Simulation summary

* 4H-CSi (P6<sub>3</sub>mc): DFT-PBEsol elastic constant C33 546.3 GPa, elastic constant C44 157.1 GPa, Poisson's ratio (Hill average) 0.173, Vickers hardness (empirical estimate) 28.10 GPa, longitudinal speed of sound in a polycrystal 12.09 km/s, transverse speed of sound in a polycrystal 7.598 km/s; vs experimental value: C33 = 547 GPa (4H, 298 K, Brillouin scattering), C44 = 163 GPa (4H, 300 K), Poisson's ratio = 0.14 (4H, single crystal, 298 K), Knoop hardness = 23.9 GPa (4-layer polytype, ceramic, 300 g load, mixed 4H/6H, powder with 0.98 wt% O, 3.12 g/cm3), longitudinal speed of sound = 13.5 km/s (4H); CSi (phase not stated): transverse speed of sound = 7220 m/s (ceramic, sintered, high density plate, ultrasound)
* K2Li2SeTe (P4mm): HISS elastic constant C33 36.49 GPa, elastic constant C44 12.81 GPa, Poisson's ratio (Hill average) 0.241, longitudinal speed of sound in a polycrystal 3.764 km/s, transverse speed of sound in a polycrystal 2.199 km/s, elastic Debye temperature 241.6 K
* LaRuSn3 (I4mm): DFT-PBEsol elastic constant C33 129.2 GPa, elastic constant C44 22.63 GPa, Drude plasma energy (mean over directions) 3.506 eV, Drude plasma energy (in the basal plane) 3.025 eV, Drude plasma energy (along c) 4.309 eV, resistivity times mean free path, ρλ (mean over directions) 22.11 10⁻¹⁶ Ω m²
* Cs4TeSe (P4/mmm): HISS+SOC elastic constant C33 21.16 GPa, elastic constant C44 4.29 GPa, Poisson's ratio (Hill average) 0.320, longitudinal speed of sound in a polycrystal 2.239 km/s, transverse speed of sound in a polycrystal 1.151 km/s, elastic Debye temperature 101.4 K
* rhombohedral BGaP<sub>2</sub> (R3m): DFT-PBEsol elastic constant C33 282.2 GPa, elastic constant C44 73.28 GPa, Poisson's ratio (Hill average) 0.209, Vickers hardness (empirical estimate) 12.17 GPa, longitudinal speed of sound in a polycrystal 7.608 km/s, transverse speed of sound in a polycrystal 4.612 km/s
* tetragonal Cu<sub>2</sub>MgS<sub>4</sub>Sb (I-42m): DFT-PBEsol elastic constant C33 85.46 GPa, elastic constant C44 4.95 GPa, Poisson's ratio (Hill average) 0.432, longitudinal speed of sound in a polycrystal 4.544 km/s, transverse speed of sound in a polycrystal 1.574 km/s, elastic Debye temperature 193.6 K
* trigonal C<sub>2</sub>Ge<sub>3</sub>Sn (P3m1): DFT-PBEsol elastic constant C33 227.6 GPa, elastic constant C44 52.14 GPa, Poisson's ratio (Hill average) 0.278, Vickers hardness (empirical estimate) 7.787 GPa, longitudinal speed of sound in a polycrystal 5.322 km/s, transverse speed of sound in a polycrystal 2.950 km/s
* tetragonal CuIrMo<sub>6</sub> (P4/mmm): DFT-PBEsol elastic constant C33 333.5 GPa, elastic constant C44 157.4 GPa, Poisson's ratio (Hill average) 0.343, longitudinal speed of sound in a polycrystal 5.837 km/s, transverse speed of sound in a polycrystal 2.857 km/s, elastic Debye temperature 390.5 K